Simulation summary

LaPtInGa2 (space group P4/nmm), (100) face, 8.8 Å film
functional: optB88-vdW
density of states within about 0.2 eV of the Fermi energy: 0.598 states/eV per atom

V3Ru (space group Fm-3m)
functional: r2SCAN+SOC
density of states within about 0.2 eV of the Fermi energy: 0.551 states/eV per atom
average Fermi velocity: 4.862 10⁵ m/s

Ta2VFe (space group Fm-3m), (110) face, 6.5 Å film
functional: HISS
density of states within about 0.2 eV of the Fermi energy: 0.548 states/eV per atom

CaCu2Al (space group R-3m)
functional: HSE06
density of states within about 0.2 eV of the Fermi energy: 0.352 states/eV per atom
average Fermi velocity: 8.863 10⁵ m/s

LaRh2P2 (space group P4/nmm)
functional: HSE06
density of states within about 0.2 eV of the Fermi energy: 0.379 states/eV per atom

SrPdAuSn2 (space group P4/nmm), (100) face, 4.7 Å film
functional: HSEsol
remark: doubtful
density of states within about 0.2 eV of the Fermi energy: 0.556 states/eV per atom

Ti2RuRh (space group Fm-3m)
functional: r2SCAN
density of states within about 0.2 eV of the Fermi energy: 0.885 states/eV per atom
average Fermi velocity: 3.341 10⁵ m/s

PtNi3 (space group R-3m), (10-10) surface, 4.5 Å film
functional: LDA
density of states within about 0.2 eV of the Fermi energy: 2.063 states/eV per atom
spin polarization near E_F: -73.57 %
maximum spin magnetic moment on a single atom: 0.829 μB

MnCo4Ni4, (100)-oriented slab, about 11 Å thick (on the ordered crystal's own axes), with Pt for the outermost Ni
functional: r2SCAN
density of states within about 0.2 eV of the Fermi energy: 0.884 states/eV per atom
spin polarization near E_F: -73.17 %
maximum spin magnetic moment on a single atom: 3.752 μB

Zr4N3 (space group I4/mmm), (100) face, 6.8 Å film
functional: r2SCAN+D3(BJ)
density of states within about 0.2 eV of the Fermi energy: 0.486 states/eV per atom

Ir2Ni8Zn (space group C2/m), (100) face, 12.2 Å film
functional: optB88-vdW
density of states within about 0.2 eV of the Fermi energy: 1.655 states/eV per atom
spin polarization near E_F: -19.03 %
maximum spin magnetic moment on a single atom: 0.718 μB

Hf5Se4 (space group I4/m), (110) face, 14.6 Å film
functional: PBEsol
density of states within about 0.2 eV of the Fermi energy: 0.500 states/eV per atom